DFT results

monoclinic Sc$_2$TaNbO$_8$ [No. 3], $\mathrm{Nb_{i}}^{0}$ center, 24-atom cell / HSEsol / calculated largest gap near E$_F$ 2.592 eV / calculated energy gap between occupied and unoccupied states 0.860 eV / total spin magnetic moment of the cell 1 μB / largest on-site spin moment 1.149 μB
half-Heusler LuPtSb (110) surface [No. 216], 13.7 Å film / DFT (PBEsol) / ⟨d$_{NN}$⟩ 2.740 Å / film thickness (nucleus to nucleus) 11.71 Å / minimum interatomic distance 2.637 Å
CdSn5TeS5 [Cm] / hybrid DFT (HSE06) (remark: doubtful: it includes the strain energy of another functional's geometry) / E$_{mix}$ (ref. CdSn$_5$Te$_6$ and CdSn$_5$S$_6$, both C2/m) -3.399 meV/atom
orthorhombic WMoIrRh [No. 47], $\mathrm{Au_{Rh}}$ center, 1 in 8 / DFT (r2SCAN) / unit-cell edge length a 3.874 Å / cell length b 3.888 Å / unit cell dimension c 3.922 Å / average bond length at the dopant site (12 nearest neighbors) 2.787 Å / relative change in mean atomic volume 0.583 %
rhombohedral CuCo$_3$Ni$_2$S$_8$ [No. 160], $\mathrm{Cu_{Co}}^{0}$ center, 28-atom cell, from the pure elements / DFT (PBEsol) / defect formation energy 1.68 eV
orthorhombic SrFe$_2$NAs (100) surface [No. 63], 3.9 Å film / DFT (PBEsol) / surface energy per unit area 1.40 J m-2
MgCd2O3 [Cmc21], (100) surface, 15.8 Å film / sX-LDA / EA 4.58 eV
orthorhombic V$_{13}$Cr$_3$ [No. 38] / DFT (LDA) / electronic density of states near the Fermi level (within about 0.4 eV) 1.393 states/eV per atom
Ag2AuGaF6 [C2/m], (010) surface, 12.8 Å film / HISS / EA 4.02 eV
MgNi2 [Fd-3m], Ag substituting for Ni, 1 in 16 / AM05 (remark: doubtful: it includes the strain energy of another functional's geometry) / substitutional energy 0.72 eV
orthorhombic Hf$_2$ZrCoCu$_2$Al$_3$ (010) surface [No. 38], 16.7 Å film / DFT (r2SCAN) / ⟨d$_{NN}$⟩ 2.498 Å / film thickness (nucleus to nucleus) 15.30 Å / minimum interatomic distance 2.349 Å
orthorhombic Ca$_3$Sn$_5$ [No. 63] / DFT (LDA) (remark: doubtful: it includes the strain energy of another functional's geometry) / formation energy -0.60 eV per atom
monoclinic Hf$_2$Zr$_2$N$_3$ (110) surface [No. 12], 9.2 Å film / r2SCAN+D3(BJ)-ATM / electronic density of states near the Fermi level (within about 0.2 eV) 0.524 states/eV per atom
Zr6N5 [C2/m], (110) surface, 4.6 Å film / HISS (remark: doubtful: it includes the strain energy of another functional's geometry) / surface energy per unit area 2.35 J m-2
cubic Pd$_2$Ni$_6$N (111) surface [No. 225], 8.4 Å film / BLYP / E$_{vac}$ − E$_F$ 4.61 eV
tetragonal Nb$_5$Fe$_4$Si$_4$ [No. 87], $\mathrm{Fe_{Nb}}^{0}$ center (12-fold site), 26-atom cell / DFT (PBEsol) / electronic density of states near the Fermi level (within about 0.4 eV) 0.752 states/eV per atom / spin polarization P close to the Fermi level 1.95 % / total spin magnetic moment of the cell 1.419 μB / largest on-site spin moment 2.041 μB
Al4N3P [P3m1], (11-20) surface, 6.5 Å film / DFT (r2SCAN) / ionization potential (IP) 5.03 eV
monoclinic TlAu$_3$O$_6$ [No. 12] / rVV10 / K$_0$ 78 GPa
cubic IrRh$_3$ [No. 221] / DFT (LDA) (remark: doubtful: it includes the strain energy of another functional's geometry) / formation energy 0.00 eV per atom
trigonal KMnSbCl$_6$ [No. 149] / revTPSS / largest on-site spin moment 4.499 μB
tetragonal Cd$_3$SnSe$_4$ (100) surface [No. 121], 9.4 Å film / HISS / ionization potential (IP) 5.86 eV
tetragonal TiRh$_5$Zn$_2$ [No. 139], $\mathrm{Ti_{Zn}}^{0}$ center, 32-atom cell / SOGGA / electronic density of states near the Fermi level (within about 0.4 eV) 0.674 states/eV per atom
WCu4Al3 [P4/mmm] / DFT (r2SCAN) / calculated band gap 0.00 eV
HfGeO4 [I41/a], Cr substituting for Ge, 1 in 4 / DFT (r2SCAN) / total spin magnetic moment of the cell 2 μB / largest on-site spin moment 1.640 μB